Computed values

| crystal | symmetry | system | method | remark | result |
|---|---|---|---|---|---|
| alpha-Al2O3 | R-3c | N on O's site next to interstitial Cu, charge +3, spin 3/2, about C1 symmetry, nucleus: O with 4 Al at 1.85 to 1.98 Å, 2.58 Å from the atom with the most spin | r²SCAN on HSE06 geometries | - | quadrupole coupling eQVzz/h of ¹⁷O 2.56 MHz; net spin on the atom (in its Voronoi cell) 0.061 electrons |
| monoclinic HfO2 | P21/c | Nb on Hf's site next to Y on Hf's site, charge -1, spin 1/2, about C1 symmetry, nucleus: O with 1 Nb at 2.02 Å and 2 Hf at 2.07 to 2.12 Å, 2.02 Å from the atom with the most spin | PBEsol on HSE06 geometries | the sign means little, as η is near 1 | quadrupole coupling eQVzz/h of ¹⁷O -1.38 MHz |
| monoclinic ZrO2 | P21/c | N on O's site next to Ti on Zr's site, charge +2, spin 1/2, on the O site with 3 Zr at a mean 2.09 Å, about C1 symmetry, nucleus: O with 3 Zr at 2.05 to 2.14 Å, 2.83 Å from the atom with the most spin | r²SCAN on HSE06 geometries | - | quadrupole coupling eQVzz/h of ¹⁷O -0.72 MHz; net spin on the atom (in its Voronoi cell) 0.017 electrons |